DFT results

- AlGaZr in P4/nmm: vdW-DF-cx atomic volume 17.7 Å³ per atom
- Cs4Cd2SeS3 in Cm: r²SCAN+D3(BJ)-ATM atomic volume 35.5 Å³ per atom